Simulation summary

In2PAs (R3m), (11-20) surface, 8.6 Å film
functional: PBE+D3(BJ)
ionization energy: 5.06 eV

rhombohedral ordered K0.5Na0.5F(11-20) (R-3m), 5.2 Å slab
functional: HSE06@PBE
ionization energy: 7.50 eV

orthorhombic calcium hydride(010), 8.9 Å slab
functional: GGA-PBEsol
ionization energy: 4.46 eV

diindium pentatelluride, 2D sheet
functional: WC
ionization energy: 4.94 eV

trigonal ordered Ga0.5Al0.5As(11-20) (P3m1), 8.1 Å slab
functional: GGA-PBE
ionization energy: 5.35 eV

InGaNAs, (11-20) thin film, ~7 Å thick, indexed on the ordered crystal's axes
functional: LDA
ionization energy: 4.75 eV

cubic silver oxide(111), 10.9 Å slab
functional: GGA-PBEsol
ionization energy: 5.05 eV

rhombohedral GeBiSbTe4 (R3m), 2D sheet, 1 ML
functional: LDA
remark: doubtful
ionization energy: 4.83 eV